Simulation summary

tungsten(IV) sulfide (WS2), 2D sheet
functional: GGA-PBE
calculated min. direct gap: 1.853 eV

scandium orthotantalate (ScTaO4) (P-4m2)
functional: GW (G₀W₀@PBE)
calculated min. direct gap: 4.214 eV

Ca2MnGe2O8 (P4bm)
functional: r²SCAN
magnetization M: 0.0 μB/atom

ordered AgAl0.5Ga0.5Se2 (Aem2)
functional: GGA-PBE
energy per atom referenced to the I-4 atomic arrangement: 46.97 meV/atom

fluorite-type platinum dialuminide (Fm-3m)
functional: PET-OMat-S (machine-learned potential)
arithmetic mean of the Voigt and Reuss shear moduli: 20.03 GPa
VRH Young's modulus: 57.19 GPa
elastic tensor component C11: 151.0 GPa
elastic tensor component C12: 122.7 GPa
elastic tensor component C44: 25.27 GPa

ordered InP0.5As0.5 (Pm)
functional: GGA-PBEsol
E − E(Pm order, 44% unlike pairs): -0.429 meV/atom

CrMn3Zn4 (P4/mmm)
functional: GGA-PBEsol
remark: not the ground state
highest spin moment of any atom: 2.876 μB

SbTe2, 2D sheet, same cell size and shape as CoTe2
functional: PET-OMat-S (machine-learned potential)
remark: without LO-TO splitting
highest phonon wavenumber at q = 0 (without LO–TO splitting): 155 cm^-1

B2 IrAl (Pm-3m), at 8 GPa
functional: revTPSS
atomic volume: 13 A^3/atom

indium(II) telluride (InTe) (P6_3/mmc)
functional: PBE+D3(BJ)
remark: without LO-TO splitting
highest phonon wavenumber at q = 0 (without LO–TO splitting): 203 cm^-1

PbSi3C4 (Pmm2)
functional: GW (G₀W₀@PBE)
calculated min. direct gap: 1.746 eV

Cs2Mg5Sn3 (I4/mmm)
functional: PET-OMAD-S (machine-learned potential)
arithmetic mean of the Voigt and Reuss shear moduli: 12.79 GPa
VRH Young's modulus: 31.77 GPa
elastic tensor component C11: 47.34 GPa
elastic tensor component C12: 1.79 GPa
elastic tensor component C13: 15.47 GPa
elastic tensor component C33: 25.97 GPa

ordered Cs0.5Rb0.5Cl0.75Br0.25 (P4mm), (100) plane strained biaxially by -0.8%
functional: GGA-PBE
εs: 10

ordered SnSe0.25Te0.75 (C2/m)
functional: r²SCAN
E_f: -0.3 eV/atom

ZrGeSiO6 (P2)
functional: r²SCAN
remark: doubtful: it includes the strain energy of another functional's geometry
E_f: -2.7 eV/atom

Li6CoMnN4 (I222)
functional: AM05
remark: doubtful
density of states N(E) averaged over approximately EF ± 0.4 eV: 0.396 states/eV per atom

Sn5Si7 (P3m1), same cell size and shape as Ge5Si7
functional: optB88-vdW
density of states N(E) averaged over approximately EF ± 0.4 eV: 0.152 states/eV per atom

Ag2CuIn (P3m1), pressure: 4 GPa
functional: GGA-PBE
density of states N(E) averaged over approximately EF ± 0.4 eV: 0.291 states/eV per atom

WTeSe, 2D sheet, both in-plane lattice constants changed by +1.5%
functional: GGA-PBEsol
ΔE vs. the undeformed cell: 5.507 meV/atom
average in-plane stress (tensile positive): 1.856 N/m

Pt2Pd2GeSi3 (Pm), -0.75% uniaxial strain along [010]
functional: GGA-PBEsol
density of states N(E) averaged over approximately EF ± 0.2 eV: 0.275 states/eV per atom
ΔE vs. the undeformed cell: 0.285 meV/atom
applied uniaxial stress (σ > 0 for tension): -0.639 GPa

B2AlSb3 (I-4m2)
functional: GGA-PBEsol
atomic volume: 21 A^3/atom

ordered Sn0.5Ge0.5Te (C2/m), R-3m-type ordering
functional: WC
remark: doubtful: it includes the strain energy of another functional's geometry
energy per atom referenced to the C2 atomic arrangement: -5.852 meV/atom

ordered GaTe0.5Se0.25S0.25 (Cm)
functional: vdW-DF
remark: doubtful
CBM effective mass: 0.17 m_0

HfNb3Ge4 (Pmmn)
functional: GGA-PBEsol
density of states N(E) averaged over approximately EF ± 0.4 eV: 0.502 states/eV per atom